compound & space group & theory & volume [Å3/atom] \\
\hline
KNd(NH$_{2}$)$_{4}$ & C2/c, no. 15 & r2SCAN & 12 \\
Sc$_{2}$Rh$_{5}$AuB$_{2}$ & P4/mbm, no. 127 & r2SCAN & 14 \\